First-principles data

gas-phase ion-pair formation e⁻ + SiCl2(NHtBu) → SiCl2⁻ + NHtBu⁺ (rearranged) + e⁻ by r²SCAN-D4//ωB97X-D3(BJ) (remark: not checked against measurements) => thermochemical threshold at 0 K 6.33 eV
gas-phase dissociative ionization e⁻ + AlMe2(Me-amd) → AlMe2⁺ + Me-amd + 2 e⁻, Me-amd: N,N'-dimethylacetamidinato by B2GP-PLYP-D3(BJ)//ωB97X-D3(BJ) (remark: not checked against measurements) => thermochemical threshold at 0 K 11.35 eV
gas-phase negative ion formation via e⁻ + GeClI2 → GeClI⁻ + I by B2GP-PLYP-D3(BJ)//ωB97X-D3(BJ) (remark: not checked against measurements) => thermochemical threshold at 0 K -0.65 eV
process GeClI2(g) + e⁻ → GeClI(g) + I⁺(g) + 2e⁻ by CCSD(T)//ωB97X-D3(BJ) (remark: not checked against measurements) => thermochemical threshold at 0 K 11.13 eV
the gas-phase dissociative ionization e⁻ + Ge(OH)(Me-amd) → Ge(OH) + Me-amd⁺ (rearranged) + 2 e⁻, Me-amd: N,N'-dimethylacetamidinato by ωB97M-V//ωB97X-D3(BJ) (remark: not checked against measurements) => thermochemical threshold at 0 K 11.81 eV
gas-phase ion-pair dissociation e⁻ + PO2Br → POBr⁺ + O⁻ + e⁻ by PBE0-D3(BJ)//ωB97X-D3(BJ) (remark: not checked against measurements) => thermochemical threshold at 0 K 14.04 eV
gas-phase dissociative ionization e⁻ + SnMeBr2 → SnMeBr⁺ + Br + 2 e⁻ by PBE0-D3(BJ)//ωB97X-D3(BJ) (remark: not checked against measurements) => thermochemical threshold at 0 K 10.43 eV
gas-phase dissociative electron attachment e⁻ + SiMe3(CH2tBu) → SiMe3 + CH2tBu⁻ by ωB97M-V//ωB97X-D3(BJ) (remark: not checked against measurements) => thermochemical threshold at 0 K 3.74 eV
the gas-phase dissociative electron attachment e⁻ + ReOF5 → ReF5 + O⁻ by PBE0-D3(BJ)//ωB97X-D3(BJ) (remark: not checked against measurements) => thermochemical threshold at 0 K 3.45 eV
gas-phase electron-impact dissociative ionization Si(NH2)2 + e⁻ → NH2⁺ + Si(NH2) + 2e⁻ by ωB97M-V//ωB97X-D3(BJ) (remark: not checked against measurements) => thermochemical threshold at 0 K 15.45 eV
the gas-phase dissociative electron attachment e⁻ + SOCl → SCl⁻ + O by r²SCAN-D4//ωB97X-D3(BJ) (remark: not checked against measurements) => thermochemical threshold at 0 K 2.68 eV
gas-phase negative ion formation via e⁻ + GeH2(OH) → GeH(OH)⁻ + H by r²SCAN-D4//ωB97X-D3(BJ) (remark: not checked against measurements) => thermochemical threshold at 0 K 1.21 eV
the gas-phase ion-pair formation e⁻ + As(tBu) → As⁻ + tBu⁺ + e⁻ by ωB97M-V//ωB97X-D3(BJ) (remark: not checked against measurements) => thermochemical threshold at 0 K 7.88 eV
gas-phase dissociative electron attachment e⁻ + InMeCl → InCl + CH3⁻ by ωB97M-V//ωB97X-D3(BJ) (remark: not checked against measurements) => thermochemical threshold at 0 K 0.55 eV
gas-phase negative ion formation via e⁻ + SiF3Cl → SiF3⁻ + Cl by PBE0-D3(BJ)//ωB97X-D3(BJ) (remark: not checked against measurements) => thermochemical threshold at 0 K 2.62 eV
the gas-phase dissociative ionization e⁻ + SiHClI2 → SiClI2⁺ + H + 2 e⁻ by ωB97M-V//ωB97X-D3(BJ) (remark: not checked against measurements) => thermochemical threshold at 0 K 11.02 eV
gas-phase ion-pair formation e⁻ + GaMe2(OH2) → GaMe2⁻ + H2O⁺ + e⁻ by ωB97M-V//ωB97X-D3(BJ) (remark: not checked against measurements) => thermochemical threshold at 0 K 11.79 eV
gas-phase ion-pair dissociation e⁻ + WCl5(NCO) → WCl4(NCO)⁺ + Cl⁻ + e⁻ by ωB97M-V//ωB97X-D3(BJ) (remark: not checked against measurements) => thermochemical threshold at 0 K 6.93 eV
gas-phase dissociative electron attachment e⁻ + SiMe3(dmae) → SiMe3 + dmae⁻, dmae: 2-dimethylaminoethoxo by PBE0-D3(BJ)//ωB97X-D3(BJ) (remark: not checked against measurements) => thermochemical threshold at 0 K 3.10 eV
gas-phase ion-pair formation e⁻ + NHtBu → NtBu⁺ (rearranged) + H⁻ + e⁻, parent molecule: tert-butylaminyl radical by CCSD(T)//ωB97X-D3(BJ) (remark: not checked against measurements) => thermochemical threshold at 0 K 9.07 eV
gas-phase ion-pair formation e⁻ + SiF4(PMe3) → SiF4⁻ + PMe3⁺ + e⁻ by r²SCAN-D4//ωB97X-D3(BJ) (remark: not checked against measurements) => thermochemical threshold at 0 K 8.01 eV
dissociative electron capture by gaseous SiH3F to give SiH2F + H⁻ by r²SCAN-D4//ωB97X-D3(BJ) (remark: not checked against measurements) => thermochemical threshold at 0 K 3.11 eV
gas-phase negative ion formation via e⁻ + SbOCl2 → SbCl2⁻ + O by B2GP-PLYP-D3(BJ)//ωB97X-D3(BJ) (remark: not checked against measurements; a ground state's spin is unsure) => thermochemical threshold at 0 K 1.02 eV
dissociative ionization of gas-phase CHF=CF by electron impact to give F⁺ + C2HF + 2e⁻, parent molecule: 1,2-difluorovinyl radical by r²SCAN-D4//ωB97X-D3(BJ) (remark: not checked against measurements) => thermochemical threshold at 0 K 20.24 eV